Formula & Symmetry & Case & Method & Remark & Result \\
\hline
CsNaPo & P4/nmm & (100) surface, 13.4 Å film & rSCAN & - & calculated minimum vertical band gap 1.761 eV \\
YbMnSb2 & P4/nmm & Cd substituting for Sb (8-fold site), 1 in 16 & GGA-PBEsol & 4f levels left out & calculated energy of the lowest unoccupied state relative to the highest occupied state 0.000 eV \\
Mn2FeGaC & P4/mmm & neutral Fe vacancy, 30-atom cell, from the pure elements & r²SCAN & - & E$_f$ 0.92 eV \\
MgB$_4$ (magnesium boride) & Pnma & $\mathrm{Lu_{Mg}}$ defect, 1-in-8 replacement & HSE & - & energy of substitution -0.62 eV \\
Cu2SbPS6 & Cm & - & HSE & - & density ρ 3.233 g/cm³; average distance from each atom to its closest neighbor 2.175 Å; a 10.93 Å; lattice parameter b 6.628 Å; c-axis lattice parameter 8.156 Å; conventional unit-cell parameter β 124.9 degrees \\
NaCdAs & Pnma & (010) surface, 8.9 Å film & WC & - & E$_{surf}$ 0.59 J m⁻² \\
LaPdGe$_2$ (lanthanum palladium germanide) & Cmcm & - & r2SCAN+SOC & - & density of electronic states g(E) within roughly 0.4 eV on either side of the Fermi level 0.393 states/eV per atom \\
SnAl$_4$O$_7$ (tin aluminum oxide) & Pmn2$_1$ & - & ωB97X & - & calculated largest energy gap near the Fermi level 9.376 eV; calculated energy of the lowest unoccupied state relative to the highest occupied state 9.376 eV \\
RhSbO$_4$(010) & P2$_1$/c & 9.2 Å thick layer & r2SCAN+rVV10 & - & conduction band minimum below the vacuum level 5.70 eV \\
KNa$_2$VO$_4$ (potassium sodium vanadium oxide) & I$\bar{4}$2m & $\mathrm{Ba_{Na}}$ defect, 1-in-8 replacement & SOGGA & - & total spin magnetic moment of the cell 1 μB; maximum spin magnetic moment on a single atom 0.219 μB \\
CaMg$_2$Ir intermetallic & Cmcm & $\mathrm{Ag_{Mg}}$ defect, 1-in-16 replacement & HSE & - & energy of substitution 0.66 eV \\
Al$_5$As$_3$PSb & Cm & - & GGA-PBEsol & doubtful & static dielectric constant 11.9 \\
Ga$_2$In$_2$SeTe$_3$ & P3m1 & neutral $\mathrm{In_{Ga}}$ defect (next to 1 In and 3 Se), relative to the pure elements, supercell of 32 atoms & HSE06+D3(BJ) & doubtful: it includes the strain energy of another functional's geometry & E$_f$ -0.40 eV \\
M'-TaYO$_4$ & - & $\mathrm{Ru_{Ta}}$ defect, 1-in-4 replacement & GGA-PBEsol & - & total spin magnetic moment of the cell 3 μB \\
Hf2Zr5C3N4 & Cm & neutral Zr vacancy (site 2 of 5), 42-atom cell, from the pure elements & r²SCAN & - & E$_f$ 5.85 eV \\
Ca6GeO8 & Fm-3m & - & LDA & - & calculated largest energy gap near the Fermi level 2.595 eV; calculated energy of the lowest unoccupied state relative to the highest occupied state 2.595 eV \\